Simulation summary

formula, symmetry, case, theory, remark, work function [eV], measured
Pt2Si, I4/mmm, "(101) surface, outer planes as cut: Si/Pt/Pt/Si at depths of 0.0/0.8/2.5/3.3 Å, axes: 4.0 × 4.0 × 6.0 Å", RPBE//rev-vdW-DF2, not checked against measurements, 4.6, Pt2Si (I4/mmm): work function 5.6 eV
HfSi (1 0 0), Pnma, "outer planes as cut: Hf/Si/Si/Hf at depths of 0.0/0.9/1.5/2.4 Å, axes: 6.9 × 3.8 × 5.2 Å", r2SCAN+rVV10//rev-vdW-DF2, not checked against measurements, 2.9, -
CoSi₂ (3 7 5), -, "structure: fluorite (C1), reconstruction: none, vicinal to: (111), terrace termination: full Si-Co-Si layer, edge termination: second lowest in PBEsol energy at mid-range μ, least coordinated atom: Si (CN 5), composition: stoichiometric", LDA on rescaled PBEsol geometries, not checked against measurements, 5.1, -
ScSi (0 2 1), Cmcm, "outer planes as cut: Si/Sc/Sc/Si at depths of 0.0/1.1/1.3/2.4 Å, axes: 4.0 × 9.9 × 3.7 Å", r2SCAN+rVV10//rev-vdW-DF2, not checked against measurements, 4.5, -
TiSi₂ (1 1 1), Fddd, "outer planes as cut: Ti/Ti/Si/Si at depths of 0.0/0.9/1.3/2.2 Å, axes: 4.8 × 8.3 × 8.5 Å", rev-vdW-DF2, not checked against measurements, 3.4, TiSi2 (Fddd): work function 3.95 eV
Cu, Fm3̄m, "(9 9 1̄) face, unreconstructed (110) vicinal", r2SCAN+rVV10 on rescaled PBEsol geometries, not checked against measurements, 4.5, -
Mo, Im3̄m, "(4 3 1̄) face, unreconstructed (110) vicinal", r2SCAN+rVV10 on rescaled PBEsol geometries, not checked against measurements, 4.4, -
Al3Sc, -, "(243) surface, L12 structure, unreconstructed, vicinal to (111), lowest-energy edge termination in PBEsol at midway chemical potentials, whose least coordinated atom is Sc with 6 neighbours, with 0.33 more Sc atoms per period than the crystal and its terraces would have", LDA on rescaled PBEsol geometries, not checked against measurements, 3.9, -
Al₃Zr (1 0 1), I4/mmm, "outer planes as cut: Al/Al/Al/Al at depths of 0.0/0.5/1.0/1.5 Å, number 2 by rising energy of 2 such terminations, which differ deeper down, axes: 4.0 × 4.0 × 17.3 Å", r2SCAN+rVV10//rev-vdW-DF2, not checked against measurements, 4.2, "Al3Zr (phase not stated): work function 3.31 eV (1400 K, approximate)"
AlCu (1 0 0), C2/m, "outer planes as cut: Cu/Al/Al/Cu at depths of 0.0/0.1/0.5/1.3 Å, axes: 12.1 × 4.1 × 6.9 Å", rev-vdW-DF2, not checked against measurements, 4.2, -
Bi-doped W(110) with 0.25 ML Bi substituted in the surface layer, -, -, DFT (PBEsol), the added element's arrangement is assumed, 4.2, -
Co (011̄4), P6₃/mmc, unreconstructed (0001) vicinal, r2SCAN+rVV10 on rescaled PBEsol geometries, not checked against measurements, 4.5, "Co (hcp, P63/mmc): work function 5 eV"
TaSi₂ (0001), P6₄22, -, rev-vdW-DF2, not checked against measurements, 4.5, TaSi2 (P6222): work function 4.71 eV (298 K)
Rh2Si, Pnma, "(110) surface, outer planes as cut: Rh/Si/Si/Rh at depths of 0.0/0.2/0.4/0.6 Å, axes: 5.5 × 3.9 × 7.4 Å", r2SCAN+rVV10//rev-vdW-DF2, not checked against measurements, 4.6, -
Ni₂Si (1 0 1), Pnma, "outer planes as cut: Si/Ni/Ni/Ni at depths of 0.0/0.2/0.3/0.7 Å, axes: 5.0 × 3.7 × 7.0 Å", r2SCAN+rVV10//rev-vdW-DF2, not checked against measurements, 4.8, Ni2Si (Pnma): work function 4.94 eV
Ta (7 5 0), Im3̄m, unreconstructed (110) vicinal, r2SCAN+rVV10 on rescaled PBEsol geometries, not checked against measurements, 4.5, "Ta (bcc, Im-3m): work function 4.1 eV (average apparent electron work function)"
NiSi (1 1 1), Pnma, "outer planes as cut: Ni/Ni/Si/Ni at depths of 0.0/0.3/1.0/1.2 Å, axes: 5.2 × 3.4 × 5.6 Å", r2SCAN+rVV10//rev-vdW-DF2, not checked against measurements, 4.5, NiSi (Pnma): work function 4.84 eV (approximate value)
MoSi2, -, "(1 1 -1) surface, C11b structure, unreconstructed, vicinal to (110), second lowest-energy edge termination in PBEsol at midway chemical potentials, whose least coordinated atom is Si with 5 neighbours, stoichiometric", DFT (PBEsol), not checked against measurements, 4.5, -
TiN (2 2 3), Fm3̄m, "off-axis (111) (N termination), non-reconstructed, step termination of lowest PBEsol energy at midpoint μ, min. coordination 3 at N, nitrogen deficiency of 0.33 atoms/period after accounting for bulk and terraces", DFT (PBEsol), not checked against measurements, 6.0, TiN (Fm-3m): work function 4.5 eV (approximate value)
TaAl₃ (1 0 1), I4/mmm, "outer planes as cut: Ta/Al/Al/Al at depths of 0.0/0.9/1.8/2.6 Å, axes: 3.8 × 3.8 × 8.6 Å", rev-vdW-DF2, not checked against measurements, 3.7, "TaAl3 (phase not stated): work function 3 eV (1500 K, approximate)"
VSi₂ (101̄2), P6₂22, outer planes as cut: V/VSi/Si/Si2 at depths of 0.0/0.4/0.8/1.2 Å, r2SCAN+rVV10//rev-vdW-DF2, not checked against measurements, 4.2, VSi2 (P6222): work function 3.2 eV (298 K)
one layer of pseudomorphic Al on Ru(0001), -, -, r2SCAN+rVV10, the added element's arrangement is assumed, 4.4, -
AlPd (1 1 0), P2₁3, outer planes as cut: Al/Al/AlPd/Pd at depths of 0.0/0.4/1.1/1.8 Å, rev-vdW-DF2, not checked against measurements, 4.3, -
AlNi, Pm3̄m, "(3 2 1̄) face, unreconstructed (110) vicinal", r2SCAN+rVV10 on rescaled PBEsol geometries, not checked against measurements, 4.7, -
Ti (112̄4), P6₃/mmc, unreconstructed (0001) vicinal, RPBE on rescaled PBEsol geometries, not checked against measurements, 3.1, "Ti (hcp, P63/mmc): work function 4.33 eV"
WSi2, I4/mmm, "(110) surface, axes: 3.2 × 3.2 × 7.9 Å", rev-vdW-DF2, not checked against measurements, 4.5, WSi2 (I4/mmm): work function 4.62 eV
Mo₃Si (2 1 1), Pm3̄n, outer planes as cut: Mo2/Mo2/Mo2Si2/Mo2 at depths of 0.0/1.0/1.5/2.0 Å, rev-vdW-DF2, not checked against measurements, 4.0, -
NiSi₂ (0 2 1), -, "fluorite structure, unreconstructed, terrace ending in a whole Si-Ni-Si layer, vicinal to (111), third lowest-energy edge termination in PBEsol at midway chemical potentials, whose least coordinated atom is Si with 4 neighbours, stoichiometric", DFT (PBEsol), not checked against measurements, 4.9, -
Zr-doped Ir(111) with 0.25 ML Zr substituted in the surface layer, -, -, DFT (PBEsol), the added element's arrangement is assumed, 4.8, -
Al₃Nb (2 1 3), I4/mmm, "outer planes as cut: Al/Al/Al/Nb at depths of 0.0/0.4/0.7/1.1 Å, axes: 3.8 × 3.8 × 8.6 Å", r2SCAN+rVV10//rev-vdW-DF2, not checked against measurements, 4.3, -
Al, Fm-3m, "(132) surface, unreconstructed, vicinal to (111)", RPBE on rescaled PBEsol geometries, not checked against measurements, 4.1, Al (Fm-3m): work function 4.2 eV (approximate)
CoSi, P213, "(201) surface, outer planes as cut: Co/Si/Si/Si at depths of 0.0/0.2/0.4/0.8 Å", r2SCAN+rVV10//rev-vdW-DF2, not checked against measurements, 4.6, CoSi (P213): work function 4.87 eV (polycrystal)